Simulation summary

Formula & Symmetry & Method & Result \\
\hline
Mg3TeSe2 & Cc & r2SCAN and r2SCAN+rVV10 & refractive index n for polarisation along θ = 55° from z, φ = 0° from x 2.130; refractive index n$_{b}$ (E ∥ b) 2.131; refractive index n for polarisation along θ = 35° from z, φ = 180° from x 2.133 \\
Cu$_{2}$Ga$_{2}$Te$_{3}$S & No. 5 & r2SCAN & refractive index n for polarisation along θ = 20° from z, φ = 0° from x 3.244; refractive index n$_{b}$ (E ∥ b) 3.251; refractive index n for polarisation along θ = 70° from z, φ = 180° from x 3.308 \\
BaCa$_{2}$SbAs & No. 99 & r2SCAN and r2SCAN+rVV10 & n$_{o}$ 2.522; index of refraction for c-polarized light 2.431 \\
Zn$_{2}$SiO$_{5}$ & No. 44 & r2SCAN & refractive index n$_{a}$ (E ∥ a) 1.708; refractive index n$_{b}$ (E ∥ b) 1.636; index of refraction for c-polarized light 1.631 \\
InAlS$_{3}$ & No. 36 & r2SCAN & refractive index n$_{a}$ (E ∥ a) 2.405; refractive index n$_{b}$ (E ∥ b) 2.181; index of refraction for c-polarized light 2.413 \\
ramanite-(Rb) (RbB$_{5}$O$_{6}$(OH)$_{4}$·2H$_{2}$O) & - & r2SCAN & refractive index n$_{a}$ (E ∥ a) 1.503; refractive index n$_{b}$ (E ∥ b) 1.446; index of refraction for c-polarized light 1.444 \\
La$_{2}$Bi$_{4}$O$_{9}$ & No. 5 & r2SCAN & refractive index n for polarisation along θ = 84° from z, φ = 0° from x 2.302; refractive index n$_{b}$ (E ∥ b) 2.341; refractive index n for polarisation along θ = 6° from z, φ = 180° from x 2.392 \\
LiP$_{5}$ & No. 33 & r2SCAN & refractive index n$_{a}$ (E ∥ a) 3.115; refractive index n$_{b}$ (E ∥ b) 2.949; index of refraction for c-polarized light 3.155 \\